DFT-r2SCAN run on SrCeNi2Ge4 [Amm2] finished: zz component of the Sr electric-field-gradient tensor in its principal axis system = 1.77 ×10²¹ V/m², Sr quadrupolar asymmetry parameter η_Q = 0.86, Sr quadrupolar coupling constant C_Q (absolute value) = 13.0 MHz, highest ν_NQR(Sr) = 2.04 MHz
DFT-r2SCAN run on Ca2Ir4ZnGa3 [P-4m2] finished: imaginary part of the interband dielectric function at 3 eV = 12, imaginary part of the interband dielectric function at 5 eV = 4.8
r2SCAN+rVV10 run on Hf2Te3S [C2/m] finished: 11 component of the elastic stiffness tensor in Voigt notation = 25.8 GPa, 12 component of the elastic stiffness tensor in Voigt notation = 11.1 GPa, 13 component of the elastic stiffness tensor in Voigt notation = 26.9 GPa, 22 component of the elastic stiffness tensor in Voigt notation = 80.7 GPa, 23 component of the elastic stiffness tensor in Voigt notation = 13.1 GPa, 33 component of the elastic stiffness tensor in Voigt notation = 48.4 GPa
DFT-r2SCAN run on Ta4FeGa [P4/mcc] finished: electronic density of states N(E_F) with SO coupling = 0.65 per eV per atom
r2SCAN+rVV10 run on Sr3Bi2O [Cmcm] finished: real dielectric function ε_1(633 nm) = 3.0, absorptive part ε_2 of the complex permittivity for 633 nm light = 1.6
DFT-r2SCAN run on iron indium sulfide [Fd-3m] finished: E_form = -0.7 eV/atom
DFT-r2SCAN run on Fe2CoIr5 [I4/mmm] finished: density of states at the Fermi level = 0.92 per eV per atom
r2SCAN+rVV10 run on C9H6FNO2 [P21/c] finished: average C Bader charge = 0.33 e, average H Bader charge = 0.26 e, average O Bader charge = -1.25 e, average N Bader charge = -1.36 e, average F Bader charge = -0.70 e
DFT-r2SCAN run on TiNiRhAu [Pmmm] finished: n(Au 5d) per atom summed over filled states = 9.5, DOS-weighted average of E − E_F over occupied Au 5d states = -5.94 eV
r2SCAN+rVV10 shifted to the HSE06 gap run on CsPmSnS3 [P2_1/m] (remark: 4f levels left out) finished: calculated absorption onset relative to the band gap = 0.09 eV, photon energy at which the direct absorption coefficient reaches 10 μm⁻¹ = 2.66 eV, 589 nm absorption coefficient due to k-conserving transitions = 4.7 per μm, ideal solar cell efficiency for a 0.5 μm thick absorber with direct absorption only = 24.0 %
r2SCAN+rVV10 run on C14H11ClN4O2S [P-1] finished: closest H–N contact distance = 1.01 Å, closest C–H contact distance = 1.08 Å, closest C–N contact distance = 1.31 Å, minimum C–C interatomic distance = 1.37 Å, closest O–S contact distance = 1.44 Å, closest C–Cl contact distance = 1.73 Å
DFT-r2SCAN run on ScMgAu2Ga2 [P-3m1] finished: E_form = -0.6 eV/atom